compound; space group; case; functional; remark; result
bare a-Al2O3; -; "surface Al atom (bonded to 5 O; 2.4 Å below the adsorbate-free surface's top heavy atom; one of 2 alike) beside intact adsorbed pyridine, areal coverage of 0.90 per square nanometer"; HSE06 ΔSCF on r2SCAN+rVV10 geometries; "one small patch, and a learned potential made the glass; its calibration, in a metal, may not carry over; a bond of the surface opens"; core-level Al 2p3/2 binding energy (from the vacuum level of the adsorbate-free surface, calibrated to one measured line) 80.10 eV
V_N near the Si3N4/GaN(1-100) interface; -; 3-coordinated site (all Si) in amorphous Si3N4, 2.5 Å away from interface 2; TASK; "one site in one model; the same calculation in HSE06 missed its lab check"; "effective correlation energy U (charge +1) 2.72 eV; effective correlation energy U (charge 0) 0.70 eV"
N2H4(ads) → NH2NH(ads) + H(ads) on Mo(321) at a PhEt precoverage of 1.2 nm⁻²; -; 1.67 nm² cell, PhEt: ethylbenzene; harmonic transition-state theory on rev-vdW-DF2; "this method missed its lab check on clean surfaces' barriers; any barrier to entering the layer is left out"; log10 of the reaction probability per collision from the gas (300 °C, if the layer doesn't block it) 0.0
hydroxylated monoclinic HfO2(-111), with 2.3 terminal OH and 2.3 bridging OH per nm²; -; ordered monolayer of the silanetriol C12H28O3Si (O-H* + R-Si(OH)3 → O-Si(OH)2R* + H2O, R = dodecyl), 2.29 molecules per nm², 1 per cell; optB88-vdW on rev-vdW-DF2 geometries; "not checked against measurements; the silanes aren't cross-linked; protons moved, so the layer isn't quite the equation's product; includes a rearrangement of the surface"; reaction energy per molecule (from the uncoated surface and the gas, negative if favourable) -2.93 eV
acid attack by aqueous H3O⁺ on the silicon nitride model cluster SiF3-N(SiH3)2 with hydrolysis of its Si–N bond; -; 4 additional explicit water molecules, 1 M etchant, associative mechanism; PBE0-D3(BJ)/SMD//B3LYP-D4; "this method missed its lab check; probably too high, as the hydronium must stay beside the bond"; "Gibbs energy of the reactant complex relative to the separated reactants (25 °C) 33.6 kJ/mol; Gibbs energy of the first transition state relative to the separated reactants (Si-O forms, 25 °C) 49.1 kJ/mol; Gibbs energy of the first intermediate relative to the separated reactants (adduct, 25 °C) 35.9 kJ/mol; Gibbs energy of the second transition state relative to the separated reactants (2 H transfers, 25 °C) 49.3 kJ/mol; Gibbs energy of the second intermediate relative to the separated reactants (adduct, 25 °C) 26.1 kJ/mol; Gibbs energy of the third transition state relative to the separated reactants (Si-N breaks, 25 °C) 33.0 kJ/mol"
BAs; F-43m; in biaxial tension in (110), equal strains in the plane, free along its normal; r2SCAN meta-GGA; -; "volume change (at 0.8% biaxial strain) 1.4 %; volume change (at 2% biaxial strain) 3.6 %; volume change (at 4% biaxial strain) 7.3 %; volume change (at 6% biaxial strain) 11.2 %; volume change (at 8% biaxial strain) 15.2 %; volume change (at 10% biaxial strain) 19.4 %"
gaseous CH2FCN; -; name: fluoroacetonitrile; binary-encounter-Bethe (BEB) theory on G0W0 levels//ωB97X-D3(BJ); not checked against measurements; "total electron-impact ionization cross section at 200 eV 5.66 Å²; total electron-impact ionization cross section at 500 eV 3.53 Å²; total electron-impact ionization cross section at 1000 eV 2.20 Å²"
tetragonal PbTiO3; P4mm; interstitial Ar, with the pure elements as reservoirs; rev-vdW-DF2 with HSE06 band edges; "a lower state may be missing; the guest may have taken a host atom's site; not checked against measurements"; "formation energy with Fermi level in mid gap 4.87 eV; most stable charge with Fermi level in mid gap 0.00 e"
amorphous ternary oxide containing gallium and zinc in a mole ratio of 2 to 1; -; "O atom (bonded to 1 Ga and 2 Zn; 3.25 Å from the defect) at interstitial H (charge -1; as H on metal; nearest metals Ga at 1.6 Å, Zn at 2.1 Å, Zn at 2.8 Å, Ga at 2.9 Å and Zn at 3.5 Å)"; LAK on r2SCAN geometries; "such values missed their lab check; a learned potential made the glass; usually not the lowest form at this charge; includes a lasting rearrangement of the glass"; quadrupole coupling C_Q of ¹⁷O 5.34 MHz
unmodified gold (111); -; ordered monolayer of the alcohol C18H38O (R-OH → RO* + ½ H2, R = octadecyl); optB88-vdW on rev-vdW-DF2 geometries; "not checked against measurements; without the herringbone reconstruction; a small difference, which magnifies errors"; "reaction energy per added molecule (on going from 3.92 to 4.58 per nm², negative if favourable) -1.7 eV; reaction energy per added molecule (on going from 4.58 to 5.49 per nm², negative if favourable) -1.1 eV"
cubic diamond (C); -; osmium substitutional (Os_C), charge +1, spin 1/2, about D2d symmetry, nucleus: C with 4 C at 1.52 to 1.56 Å, 2.58 Å from the atom with the most spin, mean of 4 alike; r2SCAN on HSE06 geometries; "another electronic state than HSE06's; in a test radical the isotropic part was over 25% off the all-electron value"; "isotropic ¹³C hyperfine coupling a -0.83 MHz; axial ¹³C hyperfine coupling b (A∥ = a + 2b) 0.88 MHz"
Ni-site Ti at the Σ11 symmetric tilt grain boundary with (113) boundary plane and [1-10] tilt axis in fluorite NiSi2; -; solute swapped for a Ni atom 1.3 Å from the plane of the boundary, one per 0.72 nm² of boundary area; r2SCAN meta-GGA; not checked against measurements; segregation energy from its most stable form, off the lattice sites beside an empty Ni site, in bulk NiSi2 (negative if bound) -0.95 eV
the aqueous cleavage of the In-O bond of In(OH)2(H2O)-OIn(OH)2(H2O) (a cluster model of In2O3) by acetic acid; -; 3 further explicit waters, etchant at 1 mol/L, a path on which the metal first binds the new group; r2SCAN-D4/SMD//B3LYP-D4; "this method missed its lab check; includes the metal's uptake of water; the metal may hold too few waters; forms with a further bridge, which can be much lower, were left out"; "Gibbs energy of the reactant complex relative to the separated reactants (25 °C) -83.1 kJ/mol; Gibbs energy of the first transition state relative to the separated reactants (In-O forms, 25 °C) -65.2 kJ/mol; Gibbs energy of the first intermediate relative to the separated reactants (with the bond whole and a new group other than water on the metal, 25 °C) -101.7 kJ/mol; Gibbs energy of the second transition state relative to the separated reactants (In-O forms, 25 °C) -83.2 kJ/mol; Gibbs energy of the second intermediate relative to the separated reactants (with the bond whole and a new group other than water on the metal, 25 °C) -112.4 kJ/mol; Gibbs energy of the third transition state relative to the separated reactants (In-O breaks, 25 °C) -72.1 kJ/mol"
α-cristobalite SiO2(101) with a single-silanol density of 4.9 nm⁻²; -; "band of the bend of OH bonded to Hf and Zr (the lower in wavenumber of 2 such; one mode per cell) at the reacting site after the step Hf-O-H* + Zr(NMe2)4 → Hf-O-Zr(NMe2)3* + HNMe2 (earlier: HfCl4 binds at O-H and loses Cl as HCl, then H2O replaces the grafted group's Cl with OH, releasing HCl (three times)), simulation cell of 1.6 nm²"; r2SCAN+rVV10; "such values missed their lab check in r2SCAN+rVV10; the product may have lower forms"; "harmonic wavenumber 476 cm-1; harmonic wavenumber with D in place of H 372 cm-1"
single In adatom on freestanding 1H-MoS2 monolayer with a vertical O_S + O_S substitutional pair; -; at its adsorption site; r2SCAN+rVV10; this method missed its lab check; distance from the sheet's mid-plane 3.35 Å
amorphous ternary oxide containing indium and zinc in a mole ratio of 2 to 1; -; O atom (bonded to 4 In at 2.12 to 2.40 Å), pristine structure from quench run 4; HSE06 on r2SCAN geometries; "such values missed their lab check; a learned potential made the glass; the sign means little, as η is near 1"; quadrupole coupling C_Q of ¹⁷O 2.44 MHz
wurtzite AlN; P6_3mc; aluminum-site silver (Ag_Al), spin magnetic moments of 3 and 2 μB in charge states +1 and 0, respectively; HISS; such values missed their lab check; "relaxation energy (charge +1, from the geometry of charge 0) 0.53 eV; Huang Rhys factor (charge +1, from the geometry of charge 0) 8.8; effective phonon energy (charge +1, along the +1/0 configuration coordinate) 48 meV; relaxation energy (charge 0, from the geometry of charge +1) 0.55 eV; Huang Rhys factor (charge 0, from the geometry of charge +1) 8.7; effective phonon energy (charge 0, along the +1/0 configuration coordinate) 51 meV"
Mg substituting for one Ni atom at a depth of 0.1 Å in Ni/Si-terminated NiSi(010); -; lattice parameters b < a < c; rev-vdW-DF2; metastable, as a structure with a displaced host atom lies lower; "height of Mg above the clean surface's top atoms 0.65 Å; displacement of Mg from the lattice site 0.76 Å; distance from Mg to the nearest Ni 2.60 Å; distance from Mg to the nearest Si 2.66 Å; Bader charge of Mg 1.39 e; largest displacement of a host atom 0.64 Å"
amorphous ternary oxide containing indium and zinc in a mole ratio of 1 to 5; -; "O atom (bonded to 4 Zn; 3.17 Å from the defect) at an O vacancy (charge 0; the missing O was bonded to 1 In and 3 Zn; nearest metals Zn at 1.7 Å, Zn at 1.9 Å, Zn at 2.0 Å, In at 2.6 Å and Zn at 3.1 Å)"; r2SCAN meta-GGA; "not checked against measurements; a learned potential made the glass; it may ionize in a larger cell; with the core hole its sign may differ"; "initial-state O 1s binding-energy shift (relative to its element's mean in the defect-free film) 0.00 eV; initial-state O 1s binding-energy shift (relative to the same atom without the defect) -0.26 eV"
La atom dissolved interstitially in amorphous MgSiO3; -; cell average, taking the minimum-energy configuration from each cell; PBEsol on r2SCAN geometries; "not checked against measurements; a learned potential made the glass; a charge between them is left out, as it didn't stay on the guest"; transition level above valence band (+3/+1) 2.97 eV
amorphous In-Ga oxide (In:Ga = 1:5); -; "O atom (of a hydroxyl; neighbours Ga at 1.87 Å (which has 5 O), In at 2.19 Å (5 O); H at 0.978 Å; 0.98 Å from the defect) at interstitial H (charge +1; as a hydroxyl; nearest metals Ga at 2.4 Å, Ga at 2.5 Å, In at 2.7 Å, Ga at 2.8 Å and Ga at 3.0 Å), 1 eV broadening, energy scale calibrated to ZnO's measured peak"; r2SCAN with a full core hole; "not checked against measurements; a learned potential made the glass"; "peak cross-section of the O K-edge absorption (1st of 2 peaks) 1.27 Mb; peak cross-section of the O K-edge absorption (2nd of 2 peaks) 1.49 Mb"
ScN; Fm-3m; cleavage along the (100) plane, scandium and nitrogen in the top layer of each fracture surface, split between planes spaced 2.25 Å apart; r2SCAN meta-GGA; on a k-mesh that may miss the band edges; "calculated band gap (at a rigid opening of 1.4 Å) 0.33 eV; calculated band gap (at a rigid opening of 1.9 Å) 0.33 eV; calculated band gap (at a rigid opening of 2.6 Å) 0.33 eV; calculated band gap (at a rigid opening of 3.6 Å) 0.33 eV"
Al(CH3)3(a) → Al(CH3)2(a) + CH3(a) on Al-terminated Al3Ta(110) with 8.6 adsorbed CH3O per nm²; -; A = 1.4 nm²; rev-vdW-DF2; "the layer has a lower arrangement that the search missed; the saddle has no imaginary mode on a rigid slab; the surface itself rearranges; the layer rearranges into a higher form than its reference, and a lower one may exist; getting through the layer probably has a higher barrier"; "Al-C distance in the transition state (breaking bond) 2.75 Å; net Bader charge on the adsorbate in the transition state -0.63 e; zero-point correction to the forward barrier 0.12 eV"
NbN; P-6m2; lithium diffusion via vacancies, on the Nb sublattice, in a pair with one Nb vacancy; r2SCAN meta-GGA; "not checked against measurements; activation energies built on it missed their lab check"; "migration barrier (within the (001) plane) 2.05 eV; upper bound on the migration barrier (in all three dimensions) 3.94 eV; top of the highest hop in which the guest moves (above the lowest guest-vacancy pair) 0.39 eV"